Formula  Symmetry  Case  Method  Remark  Result
bare Mo(110)  -  MoO2Br2 adsorbed on a full inhibitor layer of acetylacetone (enol) (bound by Hacac → C5H7O2* + ½ H2; 3.3 per nm²), less one molecule per cell,, 1.54 nm² cell, gas at 10 Pa  transition-state theory on rev-vdW-DF2//r2SCAN+rVV10  not checked against measurements; with estimated vibrations  log10 of the equilibrium fractional coverage by the intact molecule, ignoring reactions (400 °C) 0.0
amorphous oxide with a metal composition of In:Ga:Zn = 2:1:1  -  Ga atom (bonded to 4 O; 3.41 Å from the defect) at an O vacancy (charge 0; the missing O was bonded to 2 In and 2 Zn; nearest metals Zn at 1.6 Å, Zn at 1.9 Å, In at 2.1 Å, In at 2.5 Å and Ga at 3.4 Å)  LAK on r2SCAN geometries  such values missed their lab check; a learned potential made the glass  quadrupole coupling C_Q of ⁷¹Ga -15.9 MHz
zinc blende ZnSe  -  Si-on-Se substitution  G0W0 from r2SCAN + r2SCAN relaxation energies  a charge may not be stable; an unsure finite-size correction; may be too deep; the host's gap may be too narrow; not converged with the cell's size; not checked against measurements  transition level above valence band (+4/+2) 0.32 eV
CdTe  F-43m  slip by 1/6[11-2] on the (111) plane, in the glide set, beside an intrinsic fault, as in twinning  DFT (r2SCAN)  -  slip vector length 2.677 Å
an As vacancy near the interface of Al2O3 on cation-terminated In0.5Ga0.5As(001)  -  1.9 Å into the In0.5Ga0.5As from interface 2, the lower cation-terminated (001) face of In0.5Ga0.5As against Al2O3, at a site bonded to 2 Ga + 2 In  HISS  one site in one model; includes a wider rearrangement of the stack; the same calculation in HSE06 missed its lab check  effective correlation energy U (charge 0) -0.08 eV; effective correlation energy U (charge -1) 0.90 eV
Ta2N  P-3m1  C randomly substituted for N, 3.0 per 100 lattice sites, or 9% of the N sites  DFT (PBEsol)  -  shortest distance from C to the nearest C 3.08 Å; shortest distance from C to the nearest N 3.07 Å; shortest distance from C to the nearest Ta 2.16 Å; shortest distance from N to the nearest N 3.07 Å; shortest distance from N to the nearest Ta 2.15 Å; shortest distance from Ta to the nearest Ta 2.95 Å
CH2NCH2CH2N* → CHNCH2CH2N* + H* on Al/Ni-terminated NiAl(110)  -  -  r2SCAN+rVV10//rev-vdW-DF2  not checked against measurements  reaction energy (each species adsorbed separately) -0.14 eV
low-cristobalite SiO2(101) carrying 4.9 single silanol (≡Si–OH) sites per nm²  -  etch step (*O)3SiBr + HF(g) → (*O)2SiBrF + *OH (HF breaking the Si-O back bond), 1.63 nm² cell  r2SCAN+rVV10  -  zero-point correction to the activation barrier (from the adsorbed state) -0.07 eV; zero-point correction to the transition-state energy (relative to the separated reactants) 0.01 eV; zero-point correction to the adsorption energy before reaction 0.08 eV; zero-point correction to the reaction energy (from the separated reactants to the product) 0.10 eV
one adsorbed Sn atom on the bare (10-10) surface of GaN  -  unreacted with the surface  rev-vdW-DF2  the same calculation in r2SCAN+rVV10 missed its lab check; the program warned about an electronic state  binding energy against the free atom (positive if bound) 2.89 eV
aluminum silicate model compound Si(OH)3-OAl(OH)2(H2O) undergoing Si–O cleavage by OH⁻ in aqueous medium  -  3 further explicit waters, etchant at 1 mol/L, an alternative to the lowest path found, associative path  r2SCAN-D4/SMD//B3LYP-D4  this method missed its lab check; the metal has fewer neighbors than in many solids, so may react far more easily than its film; the metal may hold too few waters; forms with a further bridge, which can be much lower, were left out  Gibbs energy barrier at 25 °C (largest rise from the reactants or any minimum reached first) 103.5 kJ/mol
pristine (010) facet of Pnma NiSi (smallest lattice constant b)  -  surface Ni atom (bonded to 4 Si, and to C of the adsorbate; 0.2 Å above the adsorbate-free surface's top heavy atom) beside reacted Cr(CO)6 (split into C5CrO5 (on Ni and Si) and CO (on Ni)), coverage 0.89 per nm²  PBEsol ΔSCF on r2SCAN+rVV10 geometries  its lab check passed, but had no case like this; the thin slab distorts; the surface is metastable, as it has a lower form; its calibration, in a metal, may not carry over; other products may be lower  core-level Ni 2p3/2 binding energy (from the Fermi level, calibrated to one measured line) 853.68 eV
HfSi  Pnma  Hf_Si-V_Si pair  r2SCAN + transition-state theory with r2SCAN vibrations  this method missed its lab check on diffusion in compounds; uses lower magnetic states in which it wasn't relaxed  log10 of the defect's own diffusion coefficient in cm²/s at 300 °C (along b) -20.1
rutile TiO2 with 1 Ga for Ti and 1 Ta for Ti in 8 formula units  -  lowest arrangement found, stress-free, space group Cm, the ideal rutile cell's axes a ≤ b  r2SCAN+rVV10  this method missed its lab check; the cell is polar, so this may be a frozen ferroelectric's response; undoped rutile TiO2 comes out much too soft  soft-mode frequency along a 69 cm-1; soft-mode frequency along b 69 cm-1; soft-mode frequency along c 106 cm-1; soft-mode share of the ionic permittivity along a 0.16; soft-mode share of the ionic permittivity along b 0.16; soft-mode share of the ionic permittivity along c 0.12
antipolar orthorhombic (Pbca) ZrO2 with Gd on 6.25% of the cation sites and compensating vacancies on 1.56% of the O sites  -  clamped to the polar phase's (111) plane at -1% biaxial strain, in its own lowest orientation, one quasi-random Zr30Gd2O63 cell  HSE06 on r2SCAN+rVV10 geometries  not checked against measurements; 4f levels left out  highest filled level relative to the polar Pca21 film's (aligned at the anions) -0.10 eV; lowest empty level relative to the polar Pca21 film's (aligned at the anions) -0.30 eV
TaNF4* → TaNF3* + F* on the N-terminated ε-TaN(10-11) surface  -  -  RPBE//rev-vdW-DF2  -  activation barrier from the adsorbed reactant 0.26 eV
electron-induced dipolar dissociation of gaseous CH2F2 into F⁻ and CH2F⁺  -  -  CCSD(T)//ωB97X-D3(BJ)  not checked against measurements  thermochemical threshold energy at 0 K 10.73 eV
amorphous oxide with a metal composition of In:Ga:Zn = 5:1:6  -  O atom (bonded to 2 In and 2 Zn; 3.27 Å from the defect) at interstitial H (charge -1; as a hydroxyl; nearest metals In at 2.5 Å, In at 2.6 Å, Zn at 2.6 Å, Zn at 2.7 Å and In at 2.9 Å)  DFT (r2SCAN)  not checked against measurements; a learned potential made the glass; it may ionize in a larger cell; metals trap two of the electrons, and in HSE06 such forms are almost never as stable as charge +1; includes a lasting rearrangement of the glass; without the cell's charged background, about 0.2 eV higher per unit of positive charge; with the core hole its sign may differ  initial-state O 1s binding-energy shift (relative to its element's mean in the defect-free film) -0.39 eV; initial-state O 1s binding-energy shift (relative to the same atom without the defect) -0.25 eV
bare TiN(100) versus amorphous SiO2 with 4.1 OH per nm²  -  initial uptake of bis(cyclopentadienyl)ruthenium after the inhibitor ethanol (100 Pa; a layer with a one-molecule gap in each cell wherever it stays), precursor at 10 Pa  transition-state theory on rev-vdW-DF2//r2SCAN+rVV10 (no better than guessing on published processes)  this method missed its lab check on sticking probabilities; first steps on ideal surfaces, not a film's selectivity; one patch of a glass that a learned potential made; the limits are for a further step that takes 1 s or no time; the slab has a lower form; this approach missed its lab check on selectivity; uptake on TiN(100) may be too low  lower limit of log10 of the uptake rate on TiN(100) over that on SiO2 (150 °C) -19.6; lower limit of log10 of the uptake rate on TiN(100) over that on SiO2 (250 °C) -19.1; lower limit of log10 of the uptake rate on TiN(100) over that on SiO2 (350 °C) -18.6; upper limit of log10 of the uptake rate on TiN(100) over that on SiO2 (150 °C) -7.8; upper limit of log10 of the uptake rate on TiN(100) over that on SiO2 (250 °C) -7.1; upper limit of log10 of the uptake rate on TiN(100) over that on SiO2 (350 °C) -6.6
normal Zn-O bond near the amorphous SiO2/amorphous InGaZnO4 interface (model 2)  -  0.1 Å into the amorphous SiO2 from interface 1, total charge 0, reaction: Zn-O + H2O → Zn-OH + H-O  RPBE  one path at one site in one model; the start is hardly a minimum; not checked against measurements  reaction energy (final less initial state) -0.72 eV
amorphous InGaZnO4 of low density (5.24 g/cm³)  -  Zn atom (neighbours O at 1.91, 1.96, 2.00 and 2.29 Å; nearest metal Zn at 2.97 Å; 1.93 Å from the defect) at an O vacancy (charge +2; the missing O was bonded to 1 Ga and 2 Zn; nearest metals Zn at 1.9 Å, Zn at 2.0 Å, Ga at 2.2 Å, Zn at 3.3 Å and Ga at 3.5 Å)  LAK on r2SCAN geometries  such values missed their lab check; a learned potential made the glass  quadrupole coupling C_Q of ⁶⁷Zn 22.5 MHz; field-gradient asymmetry η 0.26
Al3Sc  Pm-3m  isolated [111] wire in vacuum, 0.46 nm in diameter,, 7 atoms per repeat, as Al5Sc2, 300 K, current along the wire  RPBE on rescaled r2SCAN geometries  not checked against measurements; partly reconstructed from the ideal cut; its moments gain little, and may vanish with more k-points  ballistic conductance (Fermi level shifted by -0.2 eV) 1.02 G₀; ballistic conductance (Fermi level shifted by -0.1 eV) 1.02 G₀; ballistic conductance (Fermi level shifted by +0.1 eV) 1.87 G₀; ballistic conductance (Fermi level shifted by +0.2 eV) 1.66 G₀
clean Ru(0001) surface  -  surface Ru atom (bonded to 9 Ru, and to Ni of the adsorbate; level with the adsorbate-free surface's top heavy atom) beside the adsorbed product of the step Ni(CO)4 → Ni(CO)3* + CO*, coverage 0.99 per nm²  r2SCAN ΔSCF on r2SCAN+rVV10 geometries  its lab check passed, but had no case like this; the product may have lower forms  core-level Ru 3d5/2 binding energy (from the Fermi level, calibrated to one measured line) 279.77 eV; core-level Ru 3d5/2 binding-energy shift (relative to the substrate's own line) -0.23 eV; initial-state part of the Ru 3d5/2 shift (relative to the substrate's own line) -0.16 eV; final-state (screening) part of the Ru 3d5/2 shift (relative to the substrate's own line) -0.07 eV
crystalline GaAs (F-43m) containing 6.25 Be_Ga impurities per hundred Ga sites (1.4×10²¹ cm⁻³)  -  periodic array of neutral dopants, at the undoped r2SCAN lattice  DFT (r2SCAN)  the same calculation in HSE06 missed its lab check  change from spin-orbit coupling in the optical effective mass (undoped host with as many holes in rigid bands) 17 %
gas-phase dissociative electron attachment e⁻ + CH2FCHF → CHF=CHF + H⁻  -  parent molecule: 1,2-difluoroethyl radical  B2GP-PLYP-D3(BJ)//ωB97X-D3(BJ)  not checked against measurements  thermochemical threshold energy at 0 K 1.11 eV